Q: What does GGA-PBEsol give for Sr₂Al₂O₅ (space group C2/m)?
A: The V/N is 13 Å³/atom.

Task: estimate the HSE06 result for ScZr₃N (space group Pm3̄m).
Answer: V/N 19 Å³/atom

Q: What does GGA-PBEsol give for MoV₂N (space group C2/m)?
A: The bulk modulus is 261 GPa.

Task: estimate the HISS+SOC result for YScC (space group P2/m).
Answer: DOS within ~0.2 eV of EF 0.309 states/eV per atom

Q: What does GGA-PBEsol give for RbKH₂Cl₄ (space group I422)?
A: The V/N is 24 Å³/atom.

Q: What does vdW-DF give for CaPtGaAl₂ (space group I4mm)?
A: The V/N is 20 Å³/atom.

Task: estimate the GGA-PBEsol result for Mg₂Cd₃SeS₄ (space group Cm).
Answer: V/N 24 Å³/atom

Q: What does PET-OMat-S (machine-learned potential) give for PbSn3Se4 (space group Cmmm)?
A: The heat of formation is -0.5 eV per atom.

Q: What does PET-MAD-S 1.6 (machine-learned potential) give for MgCdZn3Se5 (space group R3m)?
A: The C44 is 18.78 GPa, the ν_VRH is 0.316, the longitudinal sound velocity vl (polycrystalline) is 4.150 km/s, the transverse acoustic velocity vT in polycrystalline form is 2.152 km/s and the Debye characteristic temperature from elastic data is 246.6 K.

Task: estimate the GGA-PBEsol result for Sr₂CuGa (space group R3m).
Answer: C33 23.27 GPa, C44 5.25 GPa, Drude plasma energy ħω_p averaged over directions 3.039 eV, in-plane Drude plasma frequency 3.088 eV, intraband plasma frequency ωp (E ∥ c) 2.939 eV and ρ × λ (directional average) 22.80 10⁻¹⁶ Ω m²

Task: estimate the OFR2 result for AgIn5S4Se4 (space group P-42m).
Answer: V/N 27 Å³/atom

Task: estimate the r²SCAN result for PtRhB2 (space group I-4m2) (at 3 GPa).
Answer: cell length a 3.772 Å, unit-cell edge length c 7.401 Å, crystal density 10.08 g/cm^3, average distance from each atom to its closest neighbor 1.921 Å, minimum distance from Pt to its nearest neighbors 2.133 Å and longest Pt–X distance (X = first-shell neighbor) 2.133 Å

Q: What does DD-r2SCANH give for Li₂PbGeTeS₂Se (space group Cm)?
A: The theoretical bandgap is 2.5 eV.

Q: What does HSE06 give for In₃AlSb₂As₂ (space group C2) (remark: without LO-TO splitting)?
A: The highest phonon wavenumber at q = 0 (without LO–TO splitting) is 334 cm^-1.

Task: estimate the PET-MAD-S 1.6 (machine-learned potential) result for Ba₂MgAs₂ (space group Cmc2₁).
Answer: G_VRH 23.59 GPa, E_VRH 58.47 GPa, ν_VRH 0.239, longitudinal sound velocity vl (polycrystalline) 3.888 km/s, transverse acoustic velocity vT in polycrystalline form 2.276 km/s and Debye characteristic temperature from elastic data 234.9 K

Q: What does GGA-PBEsol give for CrWSi₄ (space group F222)?
A: The DOS within ~0.4 eV of EF is 0.308 states/eV per atom and the highest Gamma-point phonon wavenumber of the calculated cell is 472.4 cm^-1.